{"compound": "magnesium platinum silver oxide (Mg2PtAg3O6)", "system": "thin (010)-oriented layer, about 14 Å thick ({11-20} on the underlying hexagonal axes), with Ca for the outermost Mg", "method": "DFT (PBEsol)", "mean NN distance [angstrom]": 2.019, "out-of-plane distance between the outermost atoms [angstrom]": 12.55, "substituent–host NN distance in the slab [angstrom]": 2.200}
{"compound": "magnesium platinum arsenide (MgPtAs)", "space_group": "F-43m, cubic", "system": "(110) facet, 10.7 Å film", "method": "r2SCAN meta-GGA", "mean NN distance [angstrom]": 2.546, "film thickness (nucleus to nucleus) [angstrom]": 8.590, "shortest interatomic distance [angstrom]": 2.463}
{"compound": "KZrSe2F(010) surface", "space_group": "P21/m, monoclinic", "system": "3.8 Å film", "method": "r2SCAN meta-GGA", "mean NN distance [angstrom]": 2.290, "film thickness (nucleus to nucleus) [angstrom]": 3.179, "shortest interatomic distance [angstrom]": 1.955}
{"compound": "sodium cobalt nickel oxide (NaCoNi2O6)", "space_group": "C2/m, monoclinic", "system": "(010) facet, 12.5 Å film", "method": "r2SCAN meta-GGA", "mean NN distance [angstrom]": 1.894, "film thickness (nucleus to nucleus) [angstrom]": 10.90, "shortest interatomic distance [angstrom]": 1.783}
{"compound": "ordered InAs0.5Sb0.5(110) surface", "space_group": "I-42d, tetragonal", "system": "13.4 Å film", "method": "r2SCAN meta-GGA", "mean NN distance [angstrom]": 2.685, "film thickness (nucleus to nucleus) [angstrom]": 11.89, "shortest interatomic distance [angstrom]": 2.610}
{"compound": "barium magnesium oxide (BaMgO2)", "space_group": "P4/nmm, tetragonal", "system": "(100) facet, 5.9 Å film", "method": "HSE06 hybrid DFT", "mean NN distance [angstrom]": 2.149, "film thickness (nucleus to nucleus) [angstrom]": 4.061, "shortest interatomic distance [angstrom]": 2.006}
{"compound": "ordered NbNiGe0.5Si0.5(010) surface", "space_group": "Pmc21, orthorhombic", "system": "21.3 Å film", "method": "r2SCAN meta-GGA", "mean NN distance [angstrom]": 2.418, "film thickness (nucleus to nucleus) [angstrom]": 20.07, "shortest interatomic distance [angstrom]": 2.269}
{"compound": "barium hafnium phosphide (BaHfP2)", "space_group": "R-3m, rhombohedral", "system": "(11-20) facet, 9.7 Å film", "method": "r2SCAN meta-GGA", "mean NN distance [angstrom]": 2.722, "film thickness (nucleus to nucleus) [angstrom]": 8.647, "shortest interatomic distance [angstrom]": 2.480}
{"compound": "iridium fluoride (IrF3)", "space_group": "R-3c, rhombohedral", "system": "(11-20) facet, 12.4 Å film", "method": "HSE06 hybrid DFT", "mean NN distance [angstrom]": 1.971, "film thickness (nucleus to nucleus) [angstrom]": 12.43, "shortest interatomic distance [angstrom]": 1.885}
{"compound": "vanadium palladium nickel germanide (VPd2NiGe2)", "space_group": "P21/m, monoclinic", "system": "(100) facet, 12.4 Å film", "method": "DFT (PBEsol)", "mean NN distance [angstrom]": 2.477, "film thickness (nucleus to nucleus) [angstrom]": 10.22, "shortest interatomic distance [angstrom]": 2.366}
{"compound": "intermetallic YPd3Au4(100) surface", "space_group": "I4/mmm, tetragonal", "system": "6.1 Å film", "method": "r2SCAN meta-GGA", "mean NN distance [angstrom]": 2.818, "film thickness (nucleus to nucleus) [angstrom]": 4.517, "shortest interatomic distance [angstrom]": 2.754}
{"compound": "Pt4Pd4Bi", "space_group": "I4/mmm", "system": "(100) surface, 16.9 Å film", "method": "r2SCAN meta-GGA", "mean NN distance [angstrom]": 2.745, "film thickness (nucleus to nucleus) [angstrom]": 15.47, "shortest interatomic distance [angstrom]": 2.693}
{"compound": "intermetallic Pt2Pd(110) surface", "space_group": "I4/mmm, tetragonal", "system": "7.8 Å film", "method": "r2SCAN meta-GGA", "mean NN distance [angstrom]": 2.727, "film thickness (nucleus to nucleus) [angstrom]": 5.973, "shortest interatomic distance [angstrom]": 2.708}
{"compound": "intermetallic FePt4(100) surface", "space_group": "I4/m, tetragonal", "system": "12.2 Å film", "method": "r2SCAN meta-GGA", "mean NN distance [angstrom]": 2.676, "film thickness (nucleus to nucleus) [angstrom]": 11.35, "shortest interatomic distance [angstrom]": 2.635}
{"compound": "intermetallic CoNi3Cu2(100) surface", "space_group": "Pmn21, orthorhombic", "system": "3.7 Å film", "method": "DFT (PBEsol)", "mean NN distance [angstrom]": 2.334, "film thickness (nucleus to nucleus) [angstrom]": 2.430, "shortest interatomic distance [angstrom]": 2.167}
{"compound": "ordered Cd0.2Zn0.8Se0.2Te0.8(11-20) surface", "space_group": "R3m, rhombohedral", "system": "6.4 Å film", "method": "HSE06 hybrid DFT", "mean NN distance [angstrom]": 2.576, "film thickness (nucleus to nucleus) [angstrom]": 5.101, "shortest interatomic distance [angstrom]": 2.400}
{"compound": "gallium bismuth oxide (GaBiO4)", "space_group": "Cmmm, orthorhombic", "system": "(100) facet, 9.9 Å film", "method": "r2SCAN meta-GGA", "mean NN distance [angstrom]": 1.989, "film thickness (nucleus to nucleus) [angstrom]": 8.974, "shortest interatomic distance [angstrom]": 1.906}
{"compound": "iron nickel boride (FeNiB2)", "space_group": "P21/m, monoclinic", "system": "(010) facet, 6.0 Å film", "method": "DFT (PBEsol)", "mean NN distance [angstrom]": 1.918, "film thickness (nucleus to nucleus) [angstrom]": 4.432, "shortest interatomic distance [angstrom]": 1.760}
{"compound": "lanthanum aluminum antimonide (La6AlSb2)", "system": "thin (10-10)-oriented layer, about 7 Å thick (on the ordered crystal's own axes), with Y for the outermost La", "method": "DFT (PBEsol)", "mean NN distance [angstrom]": 3.085, "out-of-plane distance between the outermost atoms [angstrom]": 5.239, "substituent–host NN distance in the slab [angstrom]": 3.036}
{"compound": "barium indium telluride (BaIn2Te4)", "space_group": "P4/nbm, tetragonal", "system": "(101) facet, 8.1 Å film", "method": "HSE06 hybrid DFT", "mean NN distance [angstrom]": 2.838, "film thickness (nucleus to nucleus) [angstrom]": 7.494, "shortest interatomic distance [angstrom]": 2.625}
{"compound": "intermetallic MgLa2(110) surface", "space_group": "P4/mmm, tetragonal", "system": "10.6 Å film", "method": "r2SCAN meta-GGA", "mean NN distance [angstrom]": 3.401, "film thickness (nucleus to nucleus) [angstrom]": 8.345, "shortest interatomic distance [angstrom]": 3.354}
{"compound": "Mg4RhPd2Au", "space_group": "R-3m", "system": "(11-20) surface, 6.7 Å film", "method": "r2SCAN meta-GGA", "mean NN distance [angstrom]": 2.660, "film thickness (nucleus to nucleus) [angstrom]": 4.791, "shortest interatomic distance [angstrom]": 2.602}
{"compound": "intermetallic Ti3Mo2Zn", "system": "thin (101)-oriented layer, about 9 Å thick ({310} on the underlying cubic axes), with V for the outermost Ti", "method": "DFT (PBEsol)", "mean NN distance [angstrom]": 2.539, "out-of-plane distance between the outermost atoms [angstrom]": 7.518, "substituent–host NN distance in the slab [angstrom]": 2.334}
{"compound": "SrPt2SnAs", "space_group": "P21/m", "system": "(010) surface, 8.9 Å film", "method": "r2SCAN meta-GGA", "mean NN distance [angstrom]": 2.660, "film thickness (nucleus to nucleus) [angstrom]": 7.254, "shortest interatomic distance [angstrom]": 2.459}
{"compound": "3R delafossite YCuO2(10-10) surface", "system": "5.1 Å film", "method": "DFT (PBEsol)", "mean NN distance [angstrom]": 1.926, "film thickness (nucleus to nucleus) [angstrom]": 5.979, "shortest interatomic distance [angstrom]": 1.789}
{"compound": "Co", "space_group": "P6/mmm", "system": "(10-11) surface, 9.8 Å film", "method": "DFT (PBEsol)", "mean NN distance [angstrom]": 2.310, "film thickness (nucleus to nucleus) [angstrom]": 8.111, "shortest interatomic distance [angstrom]": 2.265}
{"compound": "AsSeCl", "space_group": "P63mc, hexagonal", "system": "2D form, 2 layers", "method": "r2SCAN+D3(BJ)", "mean NN distance [angstrom]": 2.623, "out-of-plane distance between the outermost atoms [angstrom]": 9.236, "average spacing between neighboring layers [angstrom]": 6.151}
{"compound": "BaSr4Ca8", "space_group": "C2/m", "system": "(110) surface, 15.5 Å film", "method": "r2SCAN meta-GGA", "mean NN distance [angstrom]": 3.950, "film thickness (nucleus to nucleus) [angstrom]": 15.02, "shortest interatomic distance [angstrom]": 3.840}
{"compound": "intermetallic Ca2YAu3(010) surface", "space_group": "Cmmm, orthorhombic", "system": "22.8 Å film", "method": "r2SCAN meta-GGA", "mean NN distance [angstrom]": 3.039, "film thickness (nucleus to nucleus) [angstrom]": 20.56, "shortest interatomic distance [angstrom]": 2.919}
{"compound": "AgZn2BO4(100) surface", "space_group": "I-42m, tetragonal", "system": "7.1 Å film", "method": "r2SCAN meta-GGA", "mean NN distance [angstrom]": 1.700, "film thickness (nucleus to nucleus) [angstrom]": 6.429, "shortest interatomic distance [angstrom]": 1.426}
{"compound": "beta-TiCu4(001) surface", "system": "12.8 Å film", "method": "r2SCAN meta-GGA", "mean NN distance [angstrom]": 2.504, "film thickness (nucleus to nucleus) [angstrom]": 11.47, "shortest interatomic distance [angstrom]": 2.446}
{"compound": "intermetallic CaPtGa2(010) surface", "space_group": "Cmcm, orthorhombic", "system": "5.0 Å film", "method": "r2SCAN meta-GGA", "mean NN distance [angstrom]": 2.710, "film thickness (nucleus to nucleus) [angstrom]": 3.613, "shortest interatomic distance [angstrom]": 2.577}